Calculated properties

HSE run on wurtzite AlN [P63mc], Al-site Ti (Ti_{Al}), charge -1, spin 1, about C3v symmetry, nucleus: Al with 4 N at 1.89 to 1.93 Å, 4.73 Å from the atom with the most spin finished: aluminum-27 nuclear quadrupole coupling eQV_zz/h = 2.39 MHz, asymmetry parameter η = 0.00, site spin magnetisation (Voronoi-cell integration) = 0.001 electrons
DD-PBE0 on HSE06 geometries run on monoclinic ZrO2 [P21/c], Al on Zr's site next to interstitial F, charge -1, spin 1/2, about C1 symmetry, nucleus: F with 3 Zr at 2.15 to 2.64 Å and 3 O at 2.40 to 2.44 Å, part of the defect, 2.4 Å from the atom with the most spin (remark: this charge is never the stable one) finished: ¹⁹F isotropic hyperfine interaction A_iso = -6.15 MHz, anisotropic ¹⁹F hyperfine constant b (A∥ = a + 2b) = -2.87 MHz, site spin magnetisation (Voronoi-cell integration) = 0.000 electrons
rev-vdW-DF2 run on Hf(NH)F2 adsorbed on HfN(100) exposing both Hf and N atoms finished: net charge of the adsorbed species by Bader analysis = -0.66 e, ΔΦ_ads at an area of 1.03 nm² per adsorbate = 0.97 eV, highest adsorbate normal-mode frequency (harmonic approximation) = 3431 cm^-1
detailed balance with unit sticking on optB88-vdW//rev-vdW-DF2 run on surface-bound SiH2F2 on silicon-terminated Mo5Si3(110) (remark: the same calculation in rev-vdW-DF2 missed its lab check on binding energies) finished: log₁₀ of the desorption rate coefficient in s⁻¹ at 200 °C = 5.4, log₁₀ of the desorption rate coefficient in s⁻¹ at 300 °C = 7.4, log₁₀ of the desorption rate coefficient in s⁻¹ at 400 °C = 8.7
r²SCAN run on alpha-quartz GeO2 [P3121], F on O's site next to a vacancy of O, charge +1 (remark: such values missed their lab check) finished: Ge 2p EB(defective) − EB(pristine) in the initial-state picture for an atom 3.3 Å from the defect centre = 0.67 eV, O 1s EB(defective) − EB(pristine) in the initial-state picture for an atom 3.4 Å from the defect centre = 0.56 eV, O 1s EB(defective) − EB(pristine) in the initial-state picture for an atom 3.5 Å from the defect centre = 0.49 eV, O 1s EB(defective) − EB(pristine) in the initial-state picture for an atom 3.7 Å from the defect centre = 0.81 eV, O 1s EB(defective) − EB(pristine) in the initial-state picture for an atom 4.0 Å from the defect centre = 0.89 eV, O 1s EB(defective) − EB(pristine) in the initial-state picture for an atom 4.1 Å from the defect centre = 0.69 eV
r²SCAN run on α-Al2O3, Al-site C next to Al-site Hf (C_{Al}–Hf_{Al}), in its lowest form at each charge (remark: not checked against measurements) finished: relaxation volume of the defect with charge +2, electron chemical potential at the VBM = 13.2 Å³, defect relaxation volume in charge state +2 at EF = E_CBM = 29.1 Å³, strain derivative of the defect formation energy, dE_f/dε, for biaxial tension in the (001) plane, q = +2, EF at the VBM = -94 meV/%, dE_f/dε (uniaxial stress ∥ [100], tensile ε > 0, q = +2, EF = E_VBM) = -33 meV/%
r2SCAN+rVV10 run on HfO2 (polar orthorhombic Pca2₁) doped with Mg on 6.25% of the cation sublattice and charge-balanced by vacancies on 3.12% of O sites, (111) film at -2% biaxial strain, one quasi-random Hf30Mg2O62 cell, single domain, axis 1 the long one and 3 along the polarization as counted from fluorite (remark: not checked against measurements) finished: C44 = 85 GPa, C55 = 90 GPa, C66 = 114 GPa
r2SCAN ΔSCF run on zinc-blende CdTe [F-43m], P on Te's site, charge -1, atom: Te with 4 Cd at 2.83 to 2.90 Å, 4.6 Å from the defect (remark: such values missed their lab check, which had only other elements) finished: Te 3d XPS chemical shift relative to the defect-free host = -0.31 eV, Te 3d BE shift due to initial-state effects, relative to the perfect lattice = -0.30 eV, screening contribution to the Te 3d binding-energy shift with respect to the pristine crystal = -0.01 eV
PBE0-D3(BJ)//ωB97X-D3(BJ) run on gas-phase ion-pair formation e⁻ + MgCp(OSiMe3) → MgCp⁺ + OSiMe3⁻ + e⁻ (remark: not checked against measurements) finished: thermochemical reaction threshold ΔE(0 K) = 8.63 eV
GGA-PBEsol run on β-Si3N4(0001) surface terminated with 6.0 NH2 and 6.0 NH per nm², band of the wag of CH2 bonded to two C (mixed with the bend of CH bonded to two C and Ru; C-C stretch of CH bonded to two C and Ru; one mode per cell) at the reacting site after the step N-H* + Ru(EtCp)(dmpd) → N-Ru(EtCp)* + Hdmpd (dmpd = 2,4-dimethylpentadienyl), 1.5 nm² cell (remark: not checked against measurements; the product may have lower forms) finished: IR intensity per cell with the field normal to the surface = 5.9 km/mol
DD-r2SCAN run on diamond cubic Si [Fd-3m], Sn on Si's site next to interstitial Cl, net spin 0 μB at charge +1 and 1 μB at charge 0 (remark: the pair isn't bound at some charges; such values missed their lab check) finished: vertical photoionisation energy for electron release from charge state 0 = 0.24 eV, vertical transition energy for radiative hole capture, initial charge state 0 = 0.90 eV
optB88-vdW//rev-vdW-DF2 run on the reaction Si3H8* → SiH3SiHSiH3* + H* on Si-terminated MnP-type RhSi(011) (axes b < a < c) precovered with 4.4 PF3 per nm², 1.58 nm² cell (remark: the same calculation in rev-vdW-DF2 missed its lab check on clean surfaces' barriers) finished: ETS relative to the gas-phase reactant = 0.04 eV
HSE run on monoclinic HfO2 [P21/c], Hf-site Ir (Ir_{Hf}), charge -2, spin 1/2, about C1 symmetry, nucleus: O with 1 Ir at 1.93 Å and 2 Hf at 2.01 to 2.12 Å, 1.93 Å from the atom with the most spin (remark: this charge is never the stable one) finished: ¹⁷O isotropic hyperfine coupling constant = -3.54 MHz, A_dip(¹⁷O) (A∥ = A_iso + 2A_dip) = -15.1 MHz, ¹⁷O quadrupole coupling constant = -3.49 MHz, asymmetry parameter η = 0.49, site spin magnetisation (Voronoi-cell integration) = 0.091 electrons, integrated s spin density inside the atomic PAW sphere = 0.001 electrons
DLPNO-CCSD(T)/CBS//B3LYP-D4 plus ωB97M-V/SMD solvation run on Si-N bond scission by aqueous HF in Si(NH2)3-NH2 (a model cluster for Si3N4), no further explicit waters, etchant at 1 mol/L, an alternative to the lowest path found, associative path (remark: this method missed its lab check; ωB97M-V's Si-N barriers are far below those from measured etch rates) finished: Gibbs free energy of activation ΔG‡ at 25 °C for the greatest climb from the reactants or any previously reached minimum = 35.7 kJ/mol
r²SCAN run on amorphous oxide of In and Zn in the atomic ratio 1:5, O atom (bonded to 1 In and 3 Zn; 2.83 Å from the defect) at interstitial H (charge -1; as H on metal; nearest metals Zn at 1.7 Å, Zn at 1.7 Å, Zn at 2.9 Å, Zn at 3.1 Å and Zn at 3.2 Å) (remark: such values missed their lab check; a learned potential made the glass; usually not the lowest form at this charge) finished: oxygen-17 quadrupolar coupling C_Q = 1.85 MHz, electric field gradient asymmetry parameter = 0.68
harmonic transition-state theory on optB88-vdW//rev-vdW-DF2 run on the reaction cyclo[C(CH3)(SiH2)CHCHCHCH]* → cyclo[C(CH3)(SiH)CHCHCHCH]* + H* on Si-terminated HfSi(210) (axes b < c < a) (remark: the same calculation in rev-vdW-DF2 missed its lab check on barriers) finished: 200 °C forward rate constant, log10(k/s⁻¹) = 10.6, 300 °C forward rate constant, log10(k/s⁻¹) = 11.3, 400 °C forward rate constant, log10(k/s⁻¹) = 11.8, lg(k_rev/s⁻¹) at 300 °C, site-normalised, unit coverages = 10.1